When the Be_{Al} defect in wurtzite aluminum nitride [#186] is calculated with DFT (r2SCAN), the room-temperature linewidth of the acceptor emission band is 0.69 eV.